First-principles data

orthorhombic TiZr₃HfN₅ in Imm2, no. 44 was studied in DFT (LDA) (remark: doubtful: it includes the strain energy of another functional's geometry), where its ΔE_mix vs. Immm HfZr₄N₅ and Immm HfTi₄N₅ equals 23.14 meV per atom.